Calculated properties

At the LDA level, ordered Ga0.5Al1.5NAs [P3m1, No. 156] shows an average DOS within approximately ±0.2 eV of the Fermi level of 0.084 states/eV per atom.
At the r²SCAN level, NbIn3 [I4/mmm, No. 139] shows an average DOS within approximately ±0.2 eV of the Fermi level of 0.172 states/eV per atom and an average v_F of 3.096 10⁵ m/s.
At the r2SCAN+rVV10 level, La4IrIn3 [Pmm2] shows an average DOS within approximately ±0.2 eV of the Fermi level of 0.896 states/eV per atom.
At the HISS level, NbPS [Immm] shows an average DOS within approximately ±0.2 eV of the Fermi level of 0.206 states/eV per atom.
According to r²SCAN, trigonal In2S3 (in the unit cell of Y2S3) (remark: doubtful) has an average DOS within approximately ±0.2 eV of the Fermi level of 0.139 states/eV per atom.
According to BEEF-vdW, TiAgNiAl [F-43m, No. 216] has an average DOS within approximately ±0.2 eV of the Fermi level of 0.575 states/eV per atom, an average v_F of 3.088 10⁵ m/s, a Hill-averaged shear modulus G_H of 35.23 GPa, an aggregate Young's modulus Y (VRH) of 97.02 GPa, an elastic tensor component C11 of 148.7 GPa and an elastic tensor component C12 of 122.9 GPa.
According to optPBE-vdW, BaPtAl3 [I4mm] (on the lattice of BaPtSi3) has an average DOS within approximately ±0.2 eV of the Fermi level of 0.580 states/eV per atom.
At the r²SCAN level, WAl [P63/mmc] (on the lattice of TaAl) shows an average DOS within approximately ±0.2 eV of the Fermi level of 0.552 states/eV per atom, an average v_F of 6.527 10⁵ m/s, an isotropically averaged Drude plasma energy of 6.483 eV, an in-plane Drude plasma frequency of 5.924 eV, an intraband plasma frequency ω_p (E ∥ c) of 7.477 eV and a ρ_0λ averaged over transport directions of 8.573 10⁻¹⁶ Ω m².